Simulation summary

BiCrI₆ in C2, No. 5
functional: r2SCAN+U+rVV10
heat of formation: -0.5 eV per atom